DFT results

Q: What does DFT-LDA give for Cs4Au2BiSb (Amm2)?
A: The effective mass of electrons is 0.40 mₑ.

Task: estimate the DFT (PBEsol) result for InAl2SbAs2 (P3m1) (remark: doubtful: the gap is so narrow that the bands may be inverted).
Answer: effective mass of electrons 0.05 mₑ

Task: estimate the DFT (PBEsol) result for Mg3Zn2S2SeTe2 (Cm).
Answer: effective mass of electrons 0.17 mₑ

Q: What does DFT (r2SCAN) give for MgSiAsP (I2_12_12_1)?
A: The effective mass of electrons is 0.34 mₑ.

Task: estimate the r²SCAN+D3(BJ)-ATM result for magnesium molybdate (C2/c).
Answer: effective mass of electrons 4.35 mₑ

Q: What does r²SCAN+SOC give for HgTl2SnI4 (C2/m)?
A: The effective mass of electrons is 0.31 mₑ.

Q: What does DFT (r2SCAN) give for the sodium cadmium gallium oxide NaCd2GaO4 (I-42m)?
A: The effective mass of electrons is 0.23 mₑ.

Task: estimate the hybrid DFT (HSE06) result for SnZnSeTe (Pm).
Answer: effective mass of electrons 0.17 mₑ

Q: What does HSEsol+SOC give for SnSi3Ge2N8 (Pm)?
A: The effective mass of electrons is 0.37 mₑ.

Task: estimate the DFT-LDA result for HgMgZnS2Se (Pm) (remark: doubtful: the gap is so narrow that the bands may be inverted).
Answer: effective mass of electrons 0.06 mₑ

Q: What does DFT (PBEsol) give for AgScPbO4 (I-4) (remark: doubtful: it relaxed to a cell whose proportions differ from the given one's by over 8%)?
A: The effective mass of electrons is 0.61 mₑ.

Task: estimate the DFT (r2SCAN) result for the gallium aluminum nitride GaAl5N6 (P31m).
Answer: effective mass of electrons 0.30 mₑ